Computed values

| formula | case | functional | remark | ¹¹⁵In quadrupole coupling C_Q (eQV_zz/h) [MHz] | EFG tensor asymmetry |
|---|---|---|---|---|---|
| amorphous InGaZnO4 cooled from the melt at 270 K/ps | In atom (bonded to 6 O; to 5 O without the defect; 2.63 Å from the defect) at interstitial H (charge +1; as a hydroxyl; nearest metals Zn at 2.4 Å, Zn at 2.5 Å, Zn at 2.6 Å, Ga at 2.6 Å and In at 2.6 Å) | r²SCAN | such values missed their lab check, which had only other elements; a learned potential made the glass | -122 | 0.87 |